First-principles data

* amorphous SiO2 with 4.1 OH/nm², reaction [C11H19O2]* + Hf(NMe2)4 → NMe2* + [C11H19O2]Hf(NMe2)3* (Hf(NMe2)4 = tetrakis(dimethylamido)hafnium) at a full inhibitor layer of 2,2,6,6-tetramethyl-3,5-heptanedione (enol) (bound by Hthd + OH* → C11H19O2* + H2O; 1.4 per nm²), less one molecule per cell,, cell footprint 1.45 nm², gas pressure set to 10 Pa: transition-state theory on rev-vdW-DF2//r2SCAN+rVV10 (remark: not checked against measurements; from a constrained structure, not a true saddle; one patch of a glass that a learned potential made; the slab has a lower form; with estimated vibrations) log10 of the rate constant of the reaction from the adsorbed state in s⁻¹ (250 °C) -7.3
* gaseous Ru(allyl)Br(CO)2, name: (allyl)bromodicarbonylruthenium: ωB97X-D3(BJ) shortest Ru-C distance (center to ligand) 1.803 Å, longest Ru-C distance (center to ligand) 2.199 Å, Ru-Br distance 2.460 Å, smallest Br-Ru-C angle 93 degrees, largest Br-Ru-C angle 103 degrees, Br-Ru-allyl angle 126 degrees